{"formula": "WSi", "sg": "No. 129", "case": "dilute Ge solute", "xc": "DFT-r2SCAN", "heat of solution of Ge on Si's site [eV]": 0.35, "heat of solution of Ge on Si's site at saturation [eV]": 0.35, "change of volume by one atom of Ge on Si's site [Å³]": 2.3}